Calculated properties

compound, space group, case, theory, remark, result
ScMnPb, P4/nmm, -, r2SCAN+rVV10, -, total magnetic moment per atom 1.29 μB per atom
SrRhZn, Pnma, "(010) facet, 9.0 Å thick film", HSEsol+SOC, -, work function φ 3.05 eV
CuS2, R-3m, "V_Cu^× defect, 24-atom host supercell, Cu-rich regime", r²SCAN, -, defect formation energy 0.79 eV
CsAuTeSe2, C2/c, -, PBEsol+D3, -, calculated lowest direct bandgap 1.319 eV
Y2SnC, R-3m, "(11-20) facet, 7.2 Å thick film", r²SCAN, -, work function φ 2.23 eV
FrAgSnCl6, P312, -, GGA-PBEsol, -, average high-frequency dielectric constant 2.880; direction-averaged n(0) 1.697
RbGaBiH, P3m1, "V_Bi^× defect, 36-atom supercell, elemental reference states", LDA, doubtful: it includes the strain energy of another functional's geometry, defect formation energy 2.59 eV
NbGe2, P3212, -, GGA-PBEsol, -, lattice parameter a 4.942 Å; unit-cell parameter c 6.756 Å